Computed values

GGA-PBEsol gives tetragonal Fe₅Al₄Si (P4/mmm, no. 123) ((110) in-plane biaxial strain of -1.5%) a volume of 11 Å³/atom.